First-principles data

| crystal | case | theory | remark | result |
|---|---|---|---|---|
| nitrogen incorporated in place of oxygen in an amorphous oxide of In, Ga and Zn in the atomic ratio 2:3:1 | O site with Ga–O = 1.98 Å and In–O = 2.14, 2.20, 2.28 Å before defect formation | HISS | a learned potential made the glass; not checked against measurements, and a related check on crystals missed; a single hole may be bound too weakly; one site in one model | Ec − ε(+1/0) -0.07 eV; ε(+1/0) − Ev 3.48 eV |
| Cl_O in a-InGaZnO4 (cooling rate 270 K/ps) | O site, original bond lengths 1.84 Å (Ga), 2.05 Å (Zn), 2.14 Å (In), 2.18 Å (Zn) | r2SCAN | a learned potential made the glass; not checked against measurements; one site in one model; one of its charges may have a lower form; in a larger cell the conduction band may take its electrons; includes a lasting rearrangement of the glass | Ec − ε(+1/-1) -0.94 eV |